DFT results

Formula, Symmetry, Case, Theory, Remark, EA [eV], experimental value
high-temperature clinoenstatite (magnesium metasilicate), -, "(001) surface plane, 4.9 Å thick", DFT (r2SCAN), -, 1.94, -
Sn2SeS3, "P-3m1, no. 164", "2D sheet, 2-layer slab", PBE0@PBE, -, 4.72, -
fluorite-type strontium dichloride (111) surface, "Fm-3m, no. 225", 12.0 Å thick, r2SCAN+rVV10+SOC, -, 1.69, -
ZnCdTe2 (11-20) surface, "P3m1, no. 156", 6.6 Å thick, DFT (PBEsol), -, 3.55, -
dibismuth tritelluride (Bi2Te3), "R-3m, no. 166", "2D sheet, 1 layer thick", HSE06@PBE, -, 4.09, Bi2Te3 (R-3m): electron affinity = 5.2 eV
InBi2SbTe6, -, 2D sheet, hybrid DFT (HSE06), doubtful, 4.81, -
wurtzite boron monophosphide (11-20) surface, -, 8.0 Å thick, HSE06@PBE, -, 4.21, -
MgZnO2, R3m, "(11-20) surface, 8.1 Å film", HSE06@PBE, -, 3.34, -
TiZrP2Cl2, "Pm, no. 6", "2D sheet, 3-layer slab", rVV10, doubtful, 5.58, -
BiSb3Se3Te3, "Cm, no. 8", "2D sheet, 2-layer slab", PBEsol+D3(BJ), doubtful, 4.98, -
2H delafossite copper(I) gallium oxide (10-10) surface, -, 12.7 Å thick, B3LYP+D4, -, 3.25, -
BAs, P3m1, "sheet, 4 layers", DFT (LDA), doubtful, 4.36, -